DFT results

Within LDA, SnS-structured monolayer SnTe (+4% biaxial strain, nonpolar reference structure in the polar cell) (remark: not checked against measurements) is found to have a total energy with respect to the polar structure of 19.26 meV per 4-atom cell.

monolayer SnS in the SnS-type structure (at +4% strain along the zigzag axis with the other axis held, in a form with no polar shift, on the polar form's lattice) was studied in r²SCAN+rVV10 (remark: not checked against measurements), where its total energy with respect to the polar structure equals 132.31 meV per 4-atom cell.

an SnS-type monolayer of SnSe (at +4% strain along the armchair axis with the other axis held, in a form with the polar displacement turned along the zigzag axis, on the polar form's lattice) was studied in r²SCAN+rVV10 (remark: not checked against measurements), where its total energy with respect to the polar structure equals 165.09 meV per 4-atom cell.

SnS-structured monolayer GeS (in a form with the cell's two metals shifted opposite ways, on the polar form's lattice) was studied in PBEsol (remark: not checked against measurements), where its total energy with respect to the polar structure equals 92.11 meV per 4-atom cell.